Computed values

## HgHfV2O8 (P-1)
r²SCAN+U results
bulk elastic modulus: 162 GPa

## Ta4ReSi3 (I4/mcm)
r2SCAN results
bulk elastic modulus: 246 GPa

## Ni2FeO3 (Immm)
r2SCAN results
bulk elastic modulus: 204 GPa

## Hf5Zr2N2 (C2/m)
r2SCAN results
bulk elastic modulus: 142 GPa

## Na2MgTe2 (Cmc21)
r2SCAN results
bulk elastic modulus: 21 GPa

## CrMo8O27 (Ama2)
r²SCAN+U results
bulk elastic modulus: 41 GPa

## SrW4C4 (I4/m)
r2SCAN results
bulk elastic modulus: 213 GPa

## La4Be5B11O27F (P1)
r²SCAN+rVV10 results
bulk elastic modulus: 176 GPa